Calculated properties

Q: What does PBEsol give for ZrTa3 (Fm-3m)?
A: The volume is 18.5 Å³/atom.

Task: estimate the HSE06 result for Ga2Al2BAs5 (R3m) (-1.2% uniaxial deformation along [0001]).
Answer: volume 20.9 Å³/atom

Task: estimate the SevenNet-l3i5 (machine-learned potential) result for ordered W0.6Mo0.4 (Fmmm).
Answer: volume 16.1 Å³/atom

Q: What does HSE06 give for TaMo2C2 (R-3m)?
A: The volume is 11.8 Å³/atom.